Computed values

tetragonal Th4As3PTe4 (No. 121); r²SCAN+SOC (remark: doubtful: the cell and its end members may not have kept one structure); energy of mixing from ThAsTe and ThPTe in the P4/nmm structure 2.580 meV/atom